First-principles data

Within DFT (PBEsol), S at the Σ11 (113)[1$\bar{1}$0] symmetric tilt grain boundary of fcc Rh (one segregated atom for every 0.84 nm² of boundary) (remark: only its sign in r2SCAN was checked against measurements) is found to have a solute-induced change in the work of separation per solute atom in the Rice-Wang model, lowest-energy site on either fracture surface (negative = embrittling) of -3.07 eV.
Within DFT (PBEsol), Ag at the Σ11 (113)[1$\bar{1}$0] symmetric tilt grain boundary of fcc Ir (one segregated atom for every 0.86 nm² of boundary) (remark: only its sign in r2SCAN was checked against measurements) is found to have a ΔW$_{sep}$ per solute atom (Rice-Wang), as-cleaved solute site, negative for embrittlement of -1.37 eV.
Within r2SCAN meta-GGA, B at the Σ19 (116)[1-10] symmetric tilt grain boundary in bcc Mo (one solute atom per 0.61 nm²) (remark: only its sign was checked against measurements) is found to have a solute-induced change in the work of separation per solute atom in the Rice-Wang model, lowest-energy site on either fracture surface (negative = embrittling) of 0.33 eV and a change in work of separation per unit area (solute at its most stable site on either fracture surface) of 0.09 J/m².
Within RPBE, Cl segregated at the Σ5 (210)[001] symmetric tilt grain boundary in fcc Cu (one segregated atom for every 0.86 nm² of boundary) (remark: only its sign in r2SCAN was checked against measurements) is found to have a solute-induced change in the work of separation per solute atom in the Rice-Wang model, lowest-energy site on either fracture surface (negative = embrittling) of -2.70 eV.
Cu substituting for Ru at the Σ5 (310)[001] symmetric tilt grain boundary in CsCl-type RuAl (one solute atom per 0.84 nm²) was studied in DFT (PBEsol) (remark: not checked against measurements), where its solute-induced change in the work of separation per solute atom in the Rice-Wang model, lowest-energy site on either fracture surface (negative = embrittling) equals -0.71 eV.
Within r2SCAN meta-GGA, N at the (21-31) twin boundary in hcp Ru (one solute atom per 0.93 nm²) (remark: only its sign was checked against measurements; the host has moments that may be an artifact) is found to have a solute-induced change in the work of separation per solute atom in the Rice-Wang model, lowest-energy site on either fracture surface (negative = embrittling) of -1.19 eV and a change in work of separation per unit area (solute at its most stable site on either fracture surface) of -0.20 J/m².
bcc W Σ3 (111)[1$\bar{1}$0] symmetric tilt grain boundary containing Ni solute (one segregated atom for every 0.70 nm² of boundary) was studied in DFT (PBEsol) (remark: only its sign in r2SCAN was checked against measurements), where its solute-induced change in the work of separation per solute atom in the Rice-Wang model, lowest-energy site on either fracture surface (negative = embrittling) equals 0.15 eV.
Within r2SCAN meta-GGA, O at the coincidence boundary between Ru (0001) and WC-prototype TaN (0001) terminated by Ta (areal solute density 1/1.01 nm⁻², commensurate 16:13 surface cells, θ = 13.9°, ε(TaN) = 2.2%, 2.2%) (remark: this method missed its lab check; an idealized interface, with no sites tried inside the TaN; the host has moments that may be an artifact; the conductor would break within itself first) is found to have a free-surface minus interface segregation energy per solute atom (Rice-Wang, negative = embrittling), with the solute on the TaN fracture surface of -3.06 eV and a ΔW$_{sep}$ (solute on the TaN fracture surface) of -0.48 J/m².
the Σ5 (210)[001] symmetric tilt CSL boundary in L1₂ Al$_{3}$Sc with Al substituted by Si (one segregated atom for every 1.12 nm² of boundary) was studied in DFT (PBEsol) (remark: not checked against measurements), where its ΔW$_{sep}$ per solute atom (Rice-Wang), as-cleaved solute site, negative for embrittlement equals 0.00 eV.
Within DFT (PBEsol), manganese at the coincidence-lattice interface between Cu(111) and the C-terminated ($\bar{1}$$\bar{1}$$\bar{1}$) face of cubic 3C-SiC (areal solute density 1/0.72 nm⁻², commensurate 13:9 surface cells, θ = 13.9°, ε(SiC) = -1.4%, -1.4%) (remark: the same calculation in r2SCAN missed its lab check; an idealized interface, with no sites tried inside the SiC; includes a transfer of charge that parted faces wouldn't have) is found to have a free-surface minus interface segregation energy per solute atom (Rice-Wang, negative = embrittling), with the solute on the SiC fracture surface of -1.04 eV.
Within RPBE, B at the coincidence interface of Ru(0001) with β-Si$_{3}$N$_{4}$(0001) (areal solute density 1/1.58 nm⁻², commensurate 25:3 surface cells, θ = 30°, ε(Si$_{3}$N$_{4}$) = 2.6%, 2.6%) (remark: the same calculation in r2SCAN missed its lab check; an idealized interface, with no sites tried inside the Si3N4; includes a transfer of charge that parted faces wouldn't have) is found to have a free-surface minus interface segregation energy per solute atom (Rice-Wang, negative = embrittling), with the solute on the Si$_{3}$N$_{4}$ fracture surface of 1.26 eV.
Within DFT (PBEsol), Al substituting for Ti at the coincidence interface of C54 TiSi2(001) with Ru(0001) (1 solute atom per 0.79 nm², 1:3 surface cell match, 29.9° rotation, Ru strained by 2% and 1.4%, a < b < c setting) (remark: the same calculation in r2SCAN missed its lab check; an idealized interface, with no sites tried inside the Ru; the conductor would break within itself first) is found to have a free-surface minus interface segregation energy per solute atom (Rice-Wang, negative = embrittling), with the solute on the TiSi$_{2}$ fracture surface of -0.34 eV.
interstitial C at the (101) twin boundary in MnP-type NiSi (one solute atom per 1.01 nm²) was studied in r2SCAN meta-GGA (remark: not checked against measurements; the fracture surfaces are metastable), where its ΔW$_{sep}$ per solute atom (Rice-Wang), as-cleaved solute site, negative for embrittlement equals -0.93 eV, its areal change in separation energy caused by the solute, with no solute rearrangement to other sites on the fracture surface equals -0.15 J/m² and its free-surface segregation energy from an interstitial site in bulk NiSi (negative if bound), solute left where the cleavage finds it equals -2.28 eV.
O at the coincidence interface of Mo(110) with Si-terminated 3C-SiC(111) (one solute atom per 0.84 nm², matched at 6:5 surface cells, rotated by 19.5°, SiC strained by 2.3% and 0.2%) was studied in DFT (PBEsol) (remark: the same calculation in r2SCAN missed its lab check; an idealized interface, with no sites tried inside the SiC), where its Rice-Wang ΔW$_{sep}$ per solute, solute retained on the cleaved Mo surface (< 0 embrittling) equals -2.16 eV.
Within RPBE, phosphorus at the coincidence-lattice interface of rhodium (111) with the (0001) face of β-phase Si$_{3}$N$_{4}$ (areal solute density 1/1.56 nm⁻², commensurate 25:3 surface cells, θ = 30°, ε(Si$_{3}$N$_{4}$) = 2%, 2%) (remark: the same calculation in r2SCAN missed its lab check; an idealized interface, with no sites tried inside the Si3N4; includes a transfer of charge that parted faces wouldn't have) is found to have a free-surface minus interface segregation energy per solute atom (Rice-Wang, negative = embrittling), with the solute on the Si$_{3}$N$_{4}$ fracture surface of 1.83 eV.
B replacing Si at the (131) twin boundary in C54-phase TiSi$_{2}$ (one impurity atom per 0.73 nm², a being the shortest cell edge and c the longest) was studied in r2SCAN meta-GGA (remark: not checked against measurements), where its ΔW$_{sep}$ per solute atom (Rice-Wang), as-cleaved solute site, negative for embrittlement equals 0.11 eV, its areal change in separation energy caused by the solute, with no solute rearrangement to other sites on the fracture surface equals 0.02 J/m² and its surface segregation energy from a substitutional site in bulk TiSi$_{2}$, solute left at its as-cleaved site (negative if bound) equals -0.98 eV.
Within r2SCAN meta-GGA, Ru at the coincidence interface of Cu(111) with N-terminated TiN(111) (one solute atom per 0.66 nm², matched at 4:3 surface cells, rotated by 30°, TiN strained by -2.4% and -2.4%) (remark: this method missed its lab check; an idealized interface, with no sites tried inside the TiN; the two sides sheared, so it depends on the coverage) is found to have a free-surface minus interface segregation energy per solute atom (Rice-Wang, negative = embrittling), with the solute on the TiN fracture surface of -0.23 eV and a ΔW$_{sep}$ (solute on the TiN fracture surface) of -0.06 J/m².
S substituting for Si at the metastable form of the coincidence interface of tetragonal MoSi2(110) with O-terminated α-quartz SiO2(0001) (areal solute density 1/1.59 nm⁻², commensurate 9:7 surface cells, θ = 19°, ε(SiO$_{2}$) = 4.4%, 4%) was studied in r2SCAN meta-GGA (remark: this method missed its lab check; an idealized interface, with no sites tried inside the SiO2; the partner has distorted; the clean interface may be only metastable; the host has moments that may be an artifact; the conductor would break within itself first; the fracture surfaces are metastable; the bare oxygen-rich face may have a lower form), where its free-surface minus interface segregation energy per solute atom (Rice-Wang, negative = embrittling), with the solute on the MoSi$_{2}$ fracture surface equals -1.31 eV and its ΔW$_{sep}$ (solute on the MoSi$_{2}$ fracture surface) equals -0.13 J/m².
Al-segregated Cu(111)/Ru(0001) coincidence interface (1 solute per 0.72 nm², 13:12 surface unit cell match, twist angle 16.1°, Ru strain -2.7% and -2.7%) was studied in RPBE (remark: the same calculation in r2SCAN missed its lab check; an idealized interface, with no sites tried inside the Ru; the conductor would break within itself first), where its Rice-Wang ΔW$_{sep}$ per solute, solute retained on the cleaved Ru surface (< 0 embrittling) equals 0.71 eV.
Within RPBE, C at the coincidence interface of Cu(111) with O-terminated α-quartz SiO2(0001) (one solute atom per 0.66 nm², matched at 4:1 surface cells, rotated by 0°, SiO2 strained by 2.8% and 2.8%) (remark: the same calculation in r2SCAN missed its lab check; an idealized interface, with no sites tried inside the SiO2; a lower, rearranged form isn't counted; the fracture surfaces are metastable; the conductor would break within itself first; the bare oxygen-rich face may have a lower form) is found to have a Rice-Wang ΔW$_{sep}$ per solute, solute retained on the cleaved Cu surface (< 0 embrittling) of -0.72 eV.
the Cu atom at the Mo/Ta coincidence interface with Mo(110) ∥ bcc Ta(110) (1 solute per 0.63 nm², 9:8 surface unit cell match, twist angle 19.5°, Ta strain 1.1% and 1.1%) was studied in RPBE (remark: the same calculation in r2SCAN missed its lab check; an idealized interface, with no sites tried inside the Ta; an atom of the conductor has entered the other material), where its Rice-Wang ΔW$_{sep}$ per solute, solute retained on the cleaved Mo surface (< 0 embrittling) equals -1.10 eV.
hydrogen at the coincidence-lattice interface between Rh(111) and the N-terminated (000$\bar{1}$) face of wurtzite-structure AlN (areal solute density 1/0.75 nm⁻², commensurate 4:3 surface cells, θ = 30°, ε(AlN) = -0.1%, -0.1%) was studied in DFT (PBEsol) (remark: the same calculation in r2SCAN missed its lab check; an idealized interface, with no sites tried inside the AlN; includes a transfer of charge that parted faces wouldn't have), where its free-surface minus interface segregation energy per solute atom (Rice-Wang, negative = embrittling), with the solute on the AlN fracture surface equals -2.96 eV.
Within RPBE, Ni at the coincidence interface of Cu(111) with Ta-terminated WC-type TaN(0001) (one solute atom per 0.66 nm², matched at 4:3 surface cells, rotated by 30°, TaN strained by -0.6% and -0.6%) (remark: the same calculation in r2SCAN missed its lab check; an idealized interface, with no sites tried inside the TaN; the conductor would break within itself first) is found to have a Rice-Wang ΔW$_{sep}$ per solute, solute retained on the cleaved Cu surface (< 0 embrittling) of 0.30 eV.
S substituting for Co at the coincidence interface of Si-terminated CoSi2(111) with N-terminated WC-type TaN(0001) (areal solute density 1/0.86 nm⁻², commensurate 7:12 surface cells, θ = 10.9°, ε(TaN) = -2.2%, -2.2%) was studied in RPBE (remark: the same calculation in r2SCAN missed its lab check; an idealized interface, with no sites tried inside the TaN; a lower structure may exist; the clean interface may be only metastable; the conductor would break within itself first; the fracture surfaces are metastable), where its free-surface minus interface segregation energy per solute atom (Rice-Wang, negative = embrittling), with the solute on the CoSi$_{2}$ fracture surface equals -1.20 eV.